Calculated properties

When Rh(C5H5) fragments adsorbed on Rh(100) (slab area 1.16 × 10⁻¹⁴ cm² per cell) is calculated with r²SCAN+rVV10//rev-vdW-DF2 (remark: not checked against measurements), the mean formation energy per adsorbate at 0.9 per nm², against Rh(s), CH4(g) and H2(g) is 4.85 eV, the mean formation energy per adsorbate at 1.7 per nm², against Rh(s), CH4(g) and H2(g) is 4.95 eV, the mean formation energy per adsorbate at 2.6 per nm², against Rh(s), CH4(g) and H2(g) is 5.02 eV and the mean formation energy per adsorbate at 3.4 per nm², against Rh(s), CH4(g) and H2(g) is 5.02 eV.
We ran rev-vdW-DF2 on adsorbed layer of C atoms on Ir(100) (slab area 1.19 × 10⁻¹⁴ cm² per cell) (remark: the surface itself rearranges; lies above a mixture of thinner and denser layers in rev-vdW-DF2; may be far too high, as forms that rebuild the surface were set aside) and found that its average formation energy per adsorbed species at 13.4 per square nanometre, relative to CH4 and H2 in the gas phase is 1.83 eV.
We ran RPBE//rev-vdW-DF2 on an adlayer of NH2 on Al/Cu-terminated η2-CuAl(001) (axes b < c < a) (1.23 nm² cell) (remark: not checked against measurements; the surface itself rearranges) and found that its average formation energy per adsorbed species at 4.1 per square nanometre, relative to NH3 and H2 in the gas phase is -0.58 eV, its average formation energy per adsorbed species at 5.7 per square nanometre, relative to NH3 and H2 in the gas phase is -0.49 eV and its average formation energy per adsorbed species at 8.1 per square nanometre, relative to NH3 and H2 in the gas phase is -0.36 eV.
We ran r²SCAN+rVV10//rev-vdW-DF2 on an adlayer of CH3O on Al-terminated D023-ZrAl3(110) (slab area 1.47 × 10⁻¹⁴ cm² per cell) (remark: not checked against measurements; the surface itself rearranges) and found that its adlayer energy of formation normalized per adsorbate, 8.2 adsorbates per nm², reference gases CH4, H2O and H2 is -0.26 eV and its adlayer energy of formation normalized per adsorbate, 10.9 adsorbates per nm², reference gases CH4, H2O and H2 is -0.15 eV.
When an adlayer of atomic Cl on Al-terminated NiAl(100) (1.0 nm² cell) is calculated with RPBE//rev-vdW-DF2 (remark: not checked against measurements), the E_f per adsorbate at 1.0 nm⁻² (average, referenced to Cl2(g)) is -2.58 eV, the E_f per adsorbate at 3.0 nm⁻² (average, referenced to Cl2(g)) is -2.59 eV, the E_f per adsorbate at 5.0 nm⁻² (average, referenced to Cl2(g)) is -2.55 eV, the E_f per adsorbate at 7.0 nm⁻² (average, referenced to Cl2(g)) is -2.45 eV, the E_f per adsorbate at 8.0 nm⁻² (average, referenced to Cl2(g)) is -2.39 eV and the E_f per adsorbate at 9.0 nm⁻² (average, referenced to Cl2(g)) is -2.32 eV.
We ran RPBE//rev-vdW-DF2 on an adlayer of Me-amd on Al/Cu-terminated θ-CuAl2(101) (1.88 nm² cell, Me-amd: N,N'-dimethylacetamidinate) (remark: not checked against measurements) and found that its adlayer energy of formation normalized per adsorbate, 0.5 adsorbates per nm², reference gases CH4, NH3 and H2 is 4.62 eV, its adlayer energy of formation normalized per adsorbate, 1.1 adsorbates per nm², reference gases CH4, NH3 and H2 is 4.69 eV, its adlayer energy of formation normalized per adsorbate, 2.1 adsorbates per nm², reference gases CH4, NH3 and H2 is 4.81 eV, its adlayer energy of formation normalized per adsorbate, 2.7 adsorbates per nm², reference gases CH4, NH3 and H2 is 5.01 eV and its adlayer energy of formation normalized per adsorbate, 3.2 adsorbates per nm², reference gases CH4, NH3 and H2 is 5.24 eV.
When an adlayer of NiCp on Al-terminated Ni2Al3(10-11) (1.93 nm² cell) is calculated with rev-vdW-DF2 (remark: not checked against measurements), the mean formation energy per adsorbate at 0.5 per nm², against Ni(s), CH4(g) and H2(g) is 3.53 eV, the mean formation energy per adsorbate at 1.0 per nm², against Ni(s), CH4(g) and H2(g) is 3.53 eV, the mean formation energy per adsorbate at 1.6 per nm², against Ni(s), CH4(g) and H2(g) is 3.53 eV, the mean formation energy per adsorbate at 2.1 per nm², against Ni(s), CH4(g) and H2(g) is 3.53 eV, the mean formation energy per adsorbate at 2.6 per nm², against Ni(s), CH4(g) and H2(g) is 3.69 eV and the mean formation energy per adsorbate at 3.1 per nm², against Ni(s), CH4(g) and H2(g) is 3.88 eV.